Task: estimate the r2SCAN result for near-interface Ge dangling bond (Ge_3 back-bonds) with added OH, GeO2 on Ge(001) (0.8 Å from interface 1 on the Ge side) (remark: one site in one model; shallow levels aren't counted; a lower structure may be missing).
Answer: charge state stable for all Fermi levels in the Ge band gap 0.00 e

Task: estimate the r2SCAN result for missing O atom near the interface of a HfO2 film on Ge(001) (1.2 Å into the amorphous HfO2 from interface 1, the upper (001) face of Ge against HfO2, at a site bonded to 1 Ge + 1 Hf) (remark: one site in one model; shallow levels aren't counted; includes a wider rearrangement of the stack; the defect moves or rebonds away from this site; a lower structure may be missing).
Answer: charge state stable for all Fermi levels in the Ge band gap 2 e